DFT results

r²SCAN gives Mg substituting for Na in NaLa2RuO6 (space group P21/c) (1 in 4) (remark: not the ground state) a lattice constant a of 5.601 angstrom, a unit cell dimension b of 5.834 angstrom, a lattice parameter c of 9.750 angstrom, a mean distance between the dopant and its 6 nearest neighbours of 2.122 angstrom and a volume change per atom of -2.209 %.
r²SCAN predicts that molybdenum incorporated on the niobium sublattice (7-fold site) in Nb5Se4 (space group I4/m) (1 in 15) has a substitutional energy of 1.18 eV.
r²SCAN predicts that the (0 0 1) face of YZr2Ga (space group Cmcm) (8.3 Å film) has an average nearest-neighbour interatomic distance of 2.902 angstrom, a slab thickness between the outermost nuclei of 6.316 angstrom and a shortest nearest-neighbor distance of 2.827 angstrom.
GGA-PBEsol predicts that the (1 1 0) face of MgAg2Cu (space group Fm-3m) (8.9 Å film) has a near-Fermi-level density of states (DOS, window half-width ≈ 0.2 eV) of 0.403 states/eV per atom.
GGA-PBEsol gives a neutral Ta vacancy in TiTaSn4 (space group I4/mcm) (24-atom cell) a near-Fermi-level density of states (DOS, window half-width ≈ 0.4 eV) of 0.676 states/eV per atom.
HSE06+D3 predicts that ordered In0.5Ga0.5S0.5Te0.5 (space group R3m) has a cell volume per atom of 29.0 Å³ per atom.
GGA-PBEsol predicts that Fe3Al4 (space group I4/mmm) has a lattice constant a of 2.972 angstrom and a lattice parameter c of 19.65 angstrom.
GGA-PBEsol predicts that SrHf14Si9 (space group Cm) (close pair) (remark: doubtful) has a defect–defect interaction energy (negative if attractive) of -0.422 eV.
LDA gives neutral gallium on the tellurium site (next to 6 Ga) in ordered In0.5Ga0.5S0.25Te0.75 (space group R3m) (32-atom cell, from the pure elements) (remark: doubtful: it includes the strain energy of another functional's geometry) a formation enthalpy of 1.14 eV.
GGA-PBEsol gives arsenic incorporated on the sulfur sublattice in Mg2CuGaS4 (space group I-42m) (1 in 16) (remark: doubtful) a substitutional energy of 2.52 eV.
GGA-PBEsol gives La3LuAl4O12 (space group Im-3m) (remark: doubtful) a reciprocal of the direction-averaged inverse hole effective mass of 0.847 mₑ.
r²SCAN gives tungsten incorporated on the vanadium sublattice (site 1 of 4) in V2O3F3 (space group P1) (1 in 12) a lattice constant a of 5.134 angstrom, a unit cell dimension b of 5.286 angstrom, a lattice parameter c of 8.931 angstrom and a volume change per atom of -0.284 %.